| compound | symmetry | case | theory | result |
|---|---|---|---|---|
| titanium tungsten niobium silicide (TiW2NbSi4) | No. 25 | - | DFT-PBEsol | electronic density of states near the Fermi level (within about 0.2 eV) 0.481 states/eV per atom |
| LuHfZr2 | Cmmm | on the lattice of ScHfZr2 | OFR2 | electronic density of states near the Fermi level (within about 0.2 eV) 1.336 states/eV per atom; mean carrier speed at the Fermi energy 4.007 10⁵ m/s |